First-principles data

Compound; Symmetry; System; Theory; Remark; Result
the reaction Ni(CH2CHCH2)2* → Ni(CH2CHCH2)* + CH2CHCH2* on Ni-terminated δ-Ni2Si(100) (axes b < a < c); -; -; harmonic transition-state theory on optB88-vdW//rev-vdW-DF2; the same calculation in rev-vdW-DF2 missed its lab check on barriers; "log10 of the rate constant of the forward reaction in s⁻¹ at 200 °C 9.4; log10 of the rate constant of the forward reaction in s⁻¹ at 300 °C 10.1; log10 of the rate constant of the forward reaction in s⁻¹ at 400 °C 10.5"
polar Pca2₁ HfO2 containing Sc on 6.25% of cation sites together with compensating O-site vacancies on 1.56% of O sites; -; in-plane cell vectors of the polar phase's (111) plane scaled by 0% biaxial strain, own orientation of lowest energy, one special quasi-random Hf30Sc2O63 cell; HSE06 on r2SCAN+rVV10 geometries; not checked against measurements; theoretical band gap (counting any defect levels) 5.07 eV
HfZrO4 (HZO); Pc; Rh_Hf defect, spin-polarized, total moment 0 μB at charge state -1 and 1 μB at charge state -2; DD-r2SCAN; "a lower electronic state was found; the host also self-traps holes; such values missed their lab check"; "vertical photoluminescence energy for hole capture at charge -2 2.39 eV; vertical optical transition energy for hole ionization at q = -1 5.38 eV"
Mg3CdTe4; P-43m; Si_Cd defect, chemically ordered alloy; HSE06; -; "ZPL position for hole capture by a center of charge 0 1.44 eV; reorganization energy for hole capture by the q = 0 defect 0.42 eV; mean energy of the phonons coupled to hole capture by a centre of charge 0 20 meV; lower-bound estimate of the Huang–Rhys parameter S for hole trapping in charge state 0 21.4; classical hole capture barrier (q = 0) 0.62 eV; luminescence band maximum for radiative capture of a hole by the defect with charge 0 1.02 eV"